HSE06 hybrid DFT predicts that GaSc₃Y₂N₆ in Pm has a computed smallest direct gap of 1.316 eV.